Calculated properties

zinc-blende ZnS, interstitial phosphorus ($\mathrm{P_{i}}$) / HSE (remark: a lower state may be missing; a further charge may be stable; this method missed its lab check) / highest stable charge: 3 e / lowest stable charge: -1 e
zinc-blende GaP (F$\bar{4}$3m), antimony substitutional on gallium ($\mathrm{Sb_{Ga}}$), net spin 0 μB at charge +2 and 1 μB at charge +1 / HSE (remark: such barriers missed their lab check, and real ones can be far lower) / Marcus capture barrier (electron capture at charge +2): 0.77 eV / classical capture barrier from the configuration-coordinate curves (hole capture at charge +1): 0.67 eV / Marcus capture barrier (hole capture at charge +1): 0.61 eV
the reaction Ru(C6H6)(chd)(g) + 3/2 HCHO(g) → Ru(s) + C6H6(g) + 3 C2H2(g) + 3/2 CO(g) + 5/2 H2(g), chd: 1,3-cyclohexadiene / CCSD(T) with measured sublimation enthalpies / reaction enthalpy at 298 K: 5.40 eV
non-polar Pbcn phase of HfO$_{2}$ with 12.5% of the cations replaced by La and 3.12% of the O sites vacant for charge compensation, clamped to the polar phase's (001) plane at -2% biaxial strain, in its own lowest orientation, one quasi-random Hf28La4O62 cell / r2SCAN+rVV10 / mean Bader charge of La: 2.15 e / mean Bader charge of Hf: 2.72 e / mean Bader charge of O: -1.36 e
amorphous InGaZnO_x (In/Ga/Zn molar ratio 1/2/1), O vacancy (charge +1; the missing O was bonded to 2 Ga and 1 Zn; nearest metals Zn at 1.8 Å, Ga at 1.8 Å, Ga at 2.9 Å, Ga at 3.2 Å and Ga at 3.2 Å) / HSE (remark: not checked against measurements; a learned potential made the glass) / energy relative to the mean of the two neighbouring charge states (positive if this form is never stable): 1.55 eV
gaseous PtCl2(tmeda), name: dichloro(tetramethylethylenediamine)platinum / binary-encounter-Bethe (BEB) theory on G0W0 levels//ωB97X-D3(BJ) (remark: not checked against measurements) / peak total electron-impact ionization cross section: 38.4 Å² / electron energy at the peak of the ionization cross section: 71 eV
AlN (P6$_{3}$mc), ordered alloy formed by replacing 1 out of every 8 N atoms with O, wurtzite structure, neutral Al8N7O cell of symmetry P1, in tension along [0001], other stresses relaxed / r²SCAN (remark: the cell distorts with no load, and only one orientation of that was followed; a metastable form, as the cell has a lower one with no load) / distance between the Al-N neighbours that the load stretches most (at 0% tensile strain): 1.912 Å / distance between the Al-N neighbours that the load stretches most (at 1% tensile strain): 1.922 Å / distance between the Al-N neighbours that the load stretches most (at 2.5% tensile strain): 1.939 Å / distance between the Al-N neighbours that the load stretches most (at 5% tensile strain): 1.973 Å / distance between the Al-N neighbours that the load stretches most (at 7.5% tensile strain): 2.017 Å / distance between the Al-N neighbours that the load stretches most (at 10% tensile strain): 2.077 Å
regular silicon-silicon bond with extra chlorine close to the interface between SiO$_{2}$ and Si(001) (model 3), 1.6 Å into the Si from interface 1 / HSE (remark: one site in one model; the passivant doesn't stay bonded at the defect; the defect moves or rebonds away from this site; its depth differs with its charge) / net spin moment (charge state 0): 1 μB / length of the Cl atom's shortest bond, to Si (charge state 0): 2.062 Å / intrinsic atomic orbital (IAO) charge of the Cl atom (charge state 0): -0.26 e / largest Hirshfeld spin of one atom, on Si (charge state 0): 0.54 μB